Simulation summary

Within r2SCAN ΔSCF on r2SCAN+rVV10 geometries, a surface Mo atom (bonded to H and 10 Mo, and to Al of the adsorbate; level with the adsorbate-free surface's top heavy atom) beside intact adsorbed AlHMe2 on adsorbate-free Mo(110) (0.89 nm⁻² coverage) (remark: its lab check passed, but had no case like this; partly dissociated, with a bond stretched by over 18%; at best metastable, as a reacted form is lower) is found to have a Mo 3d5/2 core-level binding energy (CLBE, Fermi-level reference, aligned to one measured peak) of 227.60 eV, a molybdenum 3d5/2 core-electron binding energy shift (ΔCEBE) from the same level in the substrate of -0.30 eV, an initial-state contribution to the Mo 3d5/2 core-level shift relative to the substrate peak of -0.23 eV and a final-state component of the Mo 3d5/2 CLS (referenced to the substrate line) of -0.07 eV.